formula	symmetry	case	theory	remark	result
TS of the ligand exchange SiF4(g) + Si2H6(g) → SiHF3(g) + SiH3SiH2F(g)	-	on the singlet potential energy surface	ωB97X-D3(BJ)	-	length of the developing silicon–fluorine bond 1.95 Å; Si–F Mayer bond order (forming bond) 0.45
OH-terminated α-cristobalite SiO2(101), 4.9 single SiOH/nm²	-	reaction O-H* + Ru(EtCp)(dmpd) → O-Ru(EtCp)* + Hdmpd (first ligand exchange; dmpd = 2,4-dimethylpentadienyl), 1.63 nm² supercell	rev-vdW-DF2//r2SCAN+rVV10	not checked against measurements	adsorption energy prior to reaction, negative for binding -0.89 eV; reaction energy ΔE, separated reactants → separated products 1.45 eV; reaction energy at the most stable site found, from separated reactants to separated products 1.10 eV; energy of reaction from isolated reactants to adsorbed products, before any product desorbs -0.41 eV; desorption energy of the gas-phase product 1.86 eV
amorphous MoO3 with an OH density of 4.1 nm⁻², as a model of native Mo oxide	-	inhibitor layer of butanethiol (bound by BuSH + OH* → C4H9S* + H2O), surface cell area 1.46 nm²	HSE06-D3(BJ)//r2SCAN+rVV10	r2SCAN+rVV10 missed its lab check on layers' densities and losses; one patch of a glass that a learned potential made; the full layer is unfavourable at 200 °C and 100 Pa; this layer may not form	number of molecules per unit area at saturation (until sites run out or further molecules gain over 0.5 eV less than the first) 4.1 molecules per nm²
gaseous [Mg(NHMe)2]2	-	-	PBE0-D3(BJ)	-	shortest Mg-N bond in the coordination sphere of the central atom 1.904 Å; largest Mg-N separation between central Mg and a ligand N 2.072 Å; IAO partial charge of the central Mg atom 1.57 e; net atomic charge of the central magnesium atom by Bader partitioning 1.69 e; interatomic distance between the two central atoms 2.885 Å
amorphous InGaZnO_x (In/Ga/Zn molar ratio 2/2/1)	-	O atom (bonded to 3 In and 1 Ga at 1.87 to 2.55 Å), melt-quench model no. 3, without defects	DFT-r2SCAN	such values missed their lab check; a learned potential made the glass	electric quadrupole coupling constant C_Q of the O-17 nucleus 3.99 MHz; quadrupolar asymmetry 0.88
reaction Mo(N(CH3)2)3N* → Mo(N(CH3)2)3* + N* on Mo/N-terminated β-Mo2N(001)	-	-	RPBE//rev-vdW-DF2	no saddle, as the path falls straight to the products	E_a along the proposed path (from the adsorbed reactant) 0.99 eV
Mo(321): C2H6* → 2 CH3*	-	-	rev-vdW-DF2	-	breaking C–C bond length in the transition state 2.05 Å; ν_imag of the transition state (magnitude, slab frozen) 529 cm-1; transition-state net Bader charge of the adsorbate -0.42 e; change in forward activation energy on including zero-point energy -0.21 eV
amorphous InGaZnO_x (In/Ga/Zn molar ratio 3/1/2)	-	O atom (neighbours Ga at 1.83 Å (which has 5 O), In at 2.08 Å (4 O), In at 2.18 Å (6 O); 3.08 Å from the defect) at an O vacancy (charge +1; the missing O was bonded to 4 In; nearest metals In at 1.9 Å, In at 2.2 Å, In at 2.3 Å, In at 2.4 Å and Ga at 3.4 Å)	LAK on r2SCAN geometries	not checked against measurements; a learned potential made the glass; it may ionize in a larger cell	¹⁷O isotropic hyperfine coupling constant -40.1 MHz; oxygen-17 principal hyperfine parameter A of smallest magnitude -27.6 MHz; ¹⁷O hyperfine tensor eigenvalue of second-largest magnitude -27.9 MHz; ¹⁷O hyperfine tensor eigenvalue of greatest magnitude -64.9 MHz
Si(100)-(2×1) slab fully H-capped at the dimers, one H per dimer atom	-	etch step (*Si)Si(OH)3 + H2O(g) → *SiH + Si(OH)4(g) (H2O breaking the last Si-Si back bond; once the site has reacted with 2 H2O), 1.18 nm² supercell	transition-state theory on HSE06-D3(BJ)//r2SCAN+rVV10	r2SCAN+rVV10 missed its lab check on barriers; a higher saddle may lie on the way	lg(r/s⁻¹) per free surface site at 25 °C, starting from the gas at a pressure of 1 Torr -15.8; lg(r/s⁻¹) per free surface site at 250 °C, starting from the gas at a pressure of 1 Torr -8.2; lg(r/s⁻¹) per free surface site at 600 °C, starting from the gas at a pressure of 1 Torr -4.1; log10(k/s⁻¹) from the adsorbed state at 25 °C -11.6; log10(k/s⁻¹) from the adsorbed state at 250 °C -1.6; log10(k/s⁻¹) from the adsorbed state at 600 °C 3.8
polar orthorhombic (Pca21) ZrO2 with Sr on 6.25% of the cation sites and compensating vacancies on 3.12% of the O sites	-	(111) film at -2% biaxial strain, one quasi-random Zr30Sr2O62 cell, single domain, axis 1 the long one and 3 along the polarization as counted from fluorite	DFT (LDA)	not checked against measurements; the polar phase is strongly distorted	piezoelectric modulus e31 0.11 C m⁻²; piezoelectric modulus e32 -1.59 C m⁻²; piezoelectric modulus e15 0.07 C m⁻²; piezoelectric modulus e24 0.82 C m⁻²
the reaction SiHCH2CHCH2* → SiCH2CHCH2* + H* on Si-terminated IrSi(011) (axes b < a < c)	-	-	optB88-vdW//rev-vdW-DF2	not checked against measurements	ΔE of reaction with adsorbates at infinite separation -0.07 eV
the reactant complex of the gas-phase ligand exchange HfCl4 + SiH(CH3)3 → HfHCl3 + SiCl(CH3)3	-	singlet	ωB97X-D3(BJ)	-	entropy relative to the separated reactants at 298 K and 1 bar -141.3 J/(mol K); sum of Hirshfeld atomic charges Σq over the fragment from reactant 1 -0.12 e
monoclinic HfO2	P21/c	S on O's site, on the O site with 3 Hf neighbours at a mean 2.08 Å, net spin 0 μB at charge +4 and 1 μB at charge +3, in a metastable form at charge +3	DD-r2SCAN	it has rearranged away from the named sites; the same atoms are lower as another defect; a lower electronic state was found; one charge is never the lowest (negative U); such values missed their lab check	vertical emission energy for radiative capture of an electron by the defect in charge state +4 2.17 eV
the gas-phase dissociative electron attachment e⁻ + C2H3Cl → CHClCH⁻ (as loosely held pieces) + H	-	parent molecule: chloroethylene	CCSD(T)//ωB97X-D3(BJ)	not checked against measurements	thermochemical threshold at 0 K 1.51 eV
Ru_6 cluster on the clean m-ZrO2(-111) surface	-	most stable cluster geometry obtained, surface reaction not included	r2SCAN+rVV10	this method missed its lab check; the program warned about an electronic state	E_f/atom, referenced to the bulk metal 2.34 eV; E_b/n relative to isolated gas-phase atoms (positive = bound) 4.33 eV; energy cost of dividing into two surface-bound clusters with 4 and 2 atoms 3.15 eV; energy cost of dividing into two surface-bound clusters with 3 and 3 atoms 3.70 eV
isolated slab of 4 cation layers cleaved from bulk rutile SnO2 (P42/mnm) along the (100) plane	-	without adsorbed species	r2SCAN+rVV10	not checked against measurements	σ_surf along the 3.20 Å cell vector (tension-positive convention) 4.71 N/m; surface stress τ transverse to the 3.20 Å unit-cell edge (τ > 0 tensile) -0.36 N/m; unsigned shear surface stress along the cell's 3.20 Å side 0.00 N/m